Nb substituting for Hf in full-Heusler HfNi2Sn [Fm-3m] (1 in 8) was studied in DFT (r2SCAN), where its substitution energy equals 1.04 eV.
Within GAM, an Al dopant on a Mg site (Al(Mg)) in trigonal intermetallic Ca₂MgCu₂ [P3̄m1, trigonal] (on 1 of 6 sublattice sites) (remark: doubtful: it relaxed to a cell whose proportions differ from the given one's by over 8%) is found to have a substitution energy of 0.02 eV.
V substituting for Sn in Sn2GeS2Se4 [C2/m] (1 in 6) was studied in r²SCAN+D3(BJ), where its substitution energy equals -0.55 eV.
A La dopant on an Y site (La(Y)) (next to 10 Ga and 3 Ni) in orthorhombic intermetallic Y₂RuNiGa₄ [Amm2, orthorhombic] (on 1 of 8 sublattice sites) was studied in DFT (PBEsol), where its substitution energy equals 0.45 eV.
A Co dopant on an Ag site (Co(Ag)) in gamma-CuTi-type AgTi (on 1 of 16 sublattice sites) was studied in r²SCAN+rVV10 (remark: doubtful: it includes the strain energy of another functional's geometry), where its substitution energy equals 0.93 eV.
Within hybrid DFT (HSE06), a Zn dopant on a Co site (Zn(Co)) in tetragonal yttrium cobalt platinum carbide (Y₂CoPtC) [P4/mmm, tetragonal] (on 1 of 6 sublattice sites) (remark: doubtful: it includes the strain energy of another functional's geometry) is found to have a substitution energy of 0.53 eV.
A Cl dopant on a S site (Cl(S)) (site 2 of 3) in triclinic Cd₆S₅Se [P1, triclinic] (on 1 of 15 sublattice sites) was studied in hybrid DFT (HSE06) (remark: doubtful: it includes the strain energy of another functional's geometry), where its substitution energy equals 0.75 eV.
Within r²SCAN+D3(BJ), a N dopant on a Se site (N(Se)) (site 3 of 4) in 4H-NbSe₂ [P6̄m2, hexagonal] (on 1 of 24 sublattice sites) is found to have a substitution energy of 0.99 eV.
Within DFT (r2SCAN), a Pb dopant on an In site (Pb(In)) in orthorhombic indium gallium arsenide (InGa₂As₃) [C222₁, orthorhombic] (on 1 of 4 sublattice sites) (remark: doubtful) is found to have a substitution energy of 1.42 eV.
A Co dopant on a Nb site (Co(Nb)) in A15 Nb₃Si [Pm3̄n, cubic] (on 1 of 24 sublattice sites) was studied in DFT (PBEsol), where its substitution energy equals -0.05 eV.
Within SCAN+rVV10, an Au dopant on a Cu site (Au(Cu)) (site 5 of 5) in orthorhombic intermetallic Pt₄NiCu₁₁ [Fmmm, orthorhombic] (on 1 of 22 sublattice sites) (remark: doubtful: it includes the strain energy of another functional's geometry) is found to have a substitution energy of 0.28 eV.
Within DFT (r2SCAN), Mo substituting for Bi (next to 4 Se and 2 Te) in Bi3TeSe3 [P21/m] (1 in 12) (remark: doubtful) is found to have a substitution energy of 1.02 eV.
A Ti dopant on a Pt site (Ti(Pt)) (next to 2 Cu and 10 Pt) in cubic intermetallic Pt₇Cu [Fm3̄m, cubic] (on 1 of 28 sublattice sites) was studied in PET-OMat-S (machine-learned potential), where its substitution energy equals -3.28 eV.
Within DFT (PBEsol), a Pt dopant on a Pd site (Pt(Pd)) in orthorhombic magnesium palladium nickel oxide (MgPdNiO₄) [Imma, orthorhombic] (on 1 of 4 sublattice sites) is found to have a substitution energy of -0.24 eV.
Within DFT (PBEsol), a Mg dopant on a Zn site (Mg(Zn)) in tetragonal intermetallic SrLa₃Zn₂ [P4/mmm, tetragonal] (on 1 of 8 sublattice sites) is found to have a substitution energy of 0.49 eV.
A P dopant on an O site (P(O)) in trigonal Zr₆NO [P3̄1c, trigonal] (on 1 of 4 sublattice sites) was studied in r²SCAN+D3(BJ)-ATM, where its substitution energy equals 3.77 eV.
Within hybrid DFT (HSE06), a Li dopant on a Pd site (Li(Pd)) in orthorhombic intermetallic YPt₅Pd₂ [Pbam, orthorhombic] (on 1 of 8 sublattice sites) is found to have a substitution energy of -0.98 eV.
Pt substituting for Pd (site 2 of 4) in Fe2Pd9Bi [P4/mmm] (1 in 18) was studied in DFT (r2SCAN) (remark: doubtful: it includes the strain energy of another functional's geometry), where its substitution energy equals -0.24 eV.
Within rev-vdW-DF2, an Ag dopant on a Ru site (Ag(Ru)) in trigonal intermetallic RuNiCu [P3m1, trigonal] (on 1 of 9 sublattice sites) (remark: doubtful: it includes the strain energy of another functional's geometry) is found to have a substitution energy of 0.66 eV.
Within DFT-LDA, Ga substituting for Hg in Cd3HgTe4 [Amm2] (1 in 4) (remark: doubtful: it includes the strain energy of another functional's geometry) is found to have a substitution energy of 0.09 eV.
Within DFT (PBEsol), an Al dopant on a Ga site (Al(Ga)) (9-fold site) in tetragonal intermetallic CaNiGa₆ [P4/mmm, tetragonal] (on 1 of 24 sublattice sites) is found to have a substitution energy of -0.12 eV.
Within DFT (r2SCAN), Cl substituting for F in alpha-cristobalite BeF2 [P41212] (1 in 16) is found to have a substitution energy of 2.92 eV.
A Si dopant on a Ge site (Si(Ge)) (site 1 of 2) in monoclinic Hf₃Ge₃N₈ [C2, monoclinic] (on 1 of 6 sublattice sites) was studied in BEEF-vdW (remark: doubtful: it includes the strain energy of another functional's geometry), where its substitution energy equals -1.87 eV.
A Bi dopant on a W site (Bi(W)) in tetragonal intermetallic VWCr₂ [P4/mmm, tetragonal] (on 1 of 8 sublattice sites) was studied in hybrid DFT (HSE06), where its substitution energy equals 2.90 eV.